DFT results

PBEsol gives V6Mo3Al2Zn in Immm a calculated bandgap energy of 0.00 eV.
HSE06 gives Cs2Rb2BeAsP in R3m a calculated bandgap energy of 1.41 eV.